Computed values

the reaction (CH3)3CN* → CH3C(CH2)(CH3)N* + H* on Si-terminated tetragonal MoSi2(112) precovered with 7.3 N per nm² (1.24 nm² cell) was studied in rev-vdW-DF2 (remark: this method missed its lab check on clean surfaces' barriers; the surface itself rearranges; the layer rearranges into a higher form than its reference, and a lower one may exist; the layer has a lower arrangement that the search missed; may include a further rebuilding of the surface), where its reverse activation barrier from the separately adsorbed products equals 2.41 eV.
the reaction Si2H6* → SiH3SiH2* + H* on Ru(0001) precovered with 11.8 O per nm² (1.02 nm² cell) was studied in r2SCAN+rVV10//rev-vdW-DF2 (remark: the same calculation in rev-vdW-DF2 missed its lab check on clean surfaces' barriers), where its reverse activation barrier from the separately adsorbed products equals 0.88 eV.
Within rev-vdW-DF2, the reaction Al(CH3)3* → Al(CH3)2* + CH3* on Al-terminated θ-CuAl2(001) precovered with 21.9 Cu per nm² (1.46 nm² cell) (remark: this method missed its lab check on clean surfaces' barriers; the surface itself rearranges; the layer rearranges into a lower form than its reference; an adsorbed state may be short-lived; the layer has a lower arrangement that the search missed; the barrier may be too high, as the path starts above the reactants' lowest state; counts from the reactant's rearranged layer; the top may be too high, as its layer is in a higher form than the reactant's; the layer is metastable; the products may have a lower form, or attract) is found to have a reverse activation barrier from the separately adsorbed products of 0.06 eV.
Within RPBE//rev-vdW-DF2, Si<sub>2</sub>H<sub>6</sub>* → SiH<sub>3</sub>SiH<sub>2</sub>* + H* on Si-terminated C54-TiSi<sub>2</sub>(111) (8.8 preadsorbed Si/nm²) (1.36 nm² cell) is found to have a reverse activation barrier from the separately adsorbed products of 1.49 eV and a saddle-point energy with respect to the gaseous reactant of 1.17 eV.